Computed values

1. bare monoclinic HfO2(-111), surface O atom (bonded to 2 Hf, and to Si of the adsorbate; 0.1 Å above the adsorbate-free surface's top heavy atom) beside the adsorbed product of the step SiH(NMe2)3 → SiH(NMe2)2* + NMe2*, coverage 0.76 per nm²: r²SCAN on r²SCAN+rVV10 geometries (remark: the product may have lower forms) Q_Bader of O (ground state) -1.50 e, O Bader charge (core-hole state, incl. hole charge) -0.88 e